{"formula": "LaCuGe3", "sg": "I4mm", "xc": "linear response in r²SCAN", "electron-phonon coupling strength": 0.60}